Computed values

monoclinic La3Zr2TaN6 [C2/m] was studied in DFT-r2SCAN, where its occupation n_5d per La atom equals 1.7, its band center ε_5d − E_F of occupied La states equals -2.89 eV, its occupation n_4f per La atom equals 0.2, its band center ε_4f − E_F of occupied La states equals -2.49 eV, its occupation n_4d per Zr atom equals 2.1 and its band center ε_4d − E_F of occupied Zr states equals -4.01 eV.
Within DFT-r2SCAN, orthorhombic Ca2NiCuGa [Imm2] is found to have an occupation n_3d per Ni atom of 9.0, a band center ε_3d − E_F of occupied Ni states of -1.61 eV, an occupation n_3d per Cu atom of 9.8, a band center ε_3d − E_F of occupied Cu states of -3.25 eV, an occupation n_4s per Ga atom of 1.5 and a band center ε_4s − E_F of occupied Ga states of -6.47 eV.
Within DFT-r2SCAN, tetragonal V2Ni2Pd [P4/mbm] is found to have an occupation n_3d per V atom of 3.9, a band center ε_3d − E_F of occupied V states of -2.23 eV, an occupation n_3d per Ni atom of 8.8, a band center ε_3d − E_F of occupied Ni states of -2.73 eV, an occupation n_4d per Pd atom of 9.2 and a band center ε_4d − E_F of occupied Pd states of -3.51 eV.
Within r2SCAN+rVV10, LiAuBr4 [P21/c] is found to have an occupation n_5d per Au atom of 9.2, a VBM-referenced center of mass of the occupied Au 5d partial DOS of -3.79 eV, an occupation n_4p per Br atom of 5.4 and a VBM-referenced center of mass of the occupied Br 4p partial DOS of -1.75 eV.
triclinic C8H4Cl2N2S2 [P-1] was studied in r2SCAN+rVV10, where its occupation n_3p per S atom equals 3.6, its VBM-referenced center of mass of the occupied S 3p partial DOS equals -4.45 eV, its occupation n_3p per Cl atom equals 5.0 and its VBM-referenced center of mass of the occupied Cl 3p partial DOS equals -4.22 eV.
orthorhombic Sc2MgIn3 [Cmmm] was studied in DFT-r2SCAN, where its occupation n_3d per Sc atom equals 2.0, its band center ε_3d − E_F of occupied Sc states equals -1.24 eV, its occupation n_5s per In atom equals 1.2, its band center ε_5s − E_F of occupied In states equals -5.58 eV, its occupation n_5p per In atom equals 2.5 and its band center ε_5p − E_F of occupied In states equals -2.57 eV.
Within DFT-r2SCAN, RbP2IO8 [C2/m] is found to have an occupation n_2p per O atom of 4.9 and a VBM-referenced center of mass of the occupied O 2p partial DOS of -3.28 eV.
Within r2SCAN+rVV10, monoclinic C10H7BrN2 [P2_1/c] is found to have an occupation n_4p per Br atom of 5.0 and a VBM-referenced center of mass of the occupied Br 4p partial DOS of -2.91 eV.